Calculated properties

Formula & Symmetry & Case & Functional & Remark & Longitudinal speed of sound in a polycrystal [km/s] & Transverse speed of sound in a polycrystal [km/s] & Elastic Debye temperature [K] & measured \\
\hline
MgGdFe4 & F-43m & - & PET-OMat-S (machine-learned potential) & not the ground state & 4.029 & 2.523 & 335.2 & - \\
fluorite-type PtSn2 & Fm-3m & - & PET-OMat-S (machine-learned potential) & - & 3.105 & 0.682 & 81.16 & - \\
CuAu-I ordered In$_{0.5}$Ga$_{0.5}$As & - & - & r²SCAN+rVV10 & - & 4.561 & 2.558 & 289.0 & - \\
L12 Cu$_3$Ag & #221 & - & AM05 & - & 4.834 & 2.308 & 331.3 & - \\
cubic LaAg & #221 & - & PET-OMAD-S (machine-learned potential) & - & 2.962 & 1.067 & 120.8 & Debye temperature 125 K (cubic, calorimetric) \\
cubic ZrCoP & #216 & - & PET-OMat-S (machine-learned potential) & - & 6.615 & 3.644 & 486.4 & - \\
rock-salt ScAs & Fm-3m & - & MACE-MPA-0 (machine-learned potential) & - & 5.732 & 3.414 & 409.8 & - \\
bct Sn & I4/mmm & started as Immm & r2SCAN meta-GGA & - & 3.016 & 1.264 & 141.5 & Sn (I41/amd): transverse speed of sound 1670 m/s, or 1.67 km/s (298 K, rolled); Sn (phase not stated): longitudinal speed of sound 3.32 km/s (bulk (plate) velocity), Debye temperature 195 K (0 K, calorimetric, low-temperature limit) \\
cubic ReSTe & #216 & - & GGA-PBEsol & - & 3.963 & 2.259 & 270.9 & - \\
cubic NaSr$_2$O$_6$Br & #225 & - & MACE-MPA-0 (machine-learned potential) & - & 5.742 & 3.231 & 457.5 & - \\
cubic lead hafnate & - & - & PET-OMat-S (machine-learned potential) & - & 5.302 & 2.949 & 402.6 & - \\
rock-salt titanium mononitride & #225 & - & MACE-MPA-0 (machine-learned potential) & - & 9.246 & 5.514 & 857.2 & longitudinal speed of sound 9.4 km/s (Brillouin scattering), transverse speed of sound 5.72 km/s (Brillouin scattering), Debye temperature 636 K (B1, calorimetric, computed per mole of metal atoms, not per mole of all atoms, low-temperature specific heat) \\
cubic RuCuAl & #216 & - & GGA-PBEsol & - & 5.033 & 1.484 & 205.7 & - \\
cubic Ba$_2$YBiO$_6$ & #225 & with the lattice vectors of Ba$_2$YNbO$_6$ & GGA-PBEsol & - & 6.078 & 3.354 & 452.7 & - \\
cubic ordered In$_{0.75}$Ga$_{0.25}$P & #215 & with the lattice vectors of In$_3$GaAs$_4$ & PET-OMat-S (machine-learned potential) & - & 4.291 & 2.772 & 297.8 & - \\
B1 scandium mononitride & - & with the lattice vectors of HfN & MACE-MPA-0 (machine-learned potential) & - & 9.675 & 6.152 & 888.4 & unstrained ScN (Fm-3m): Debye temperature 721 K \\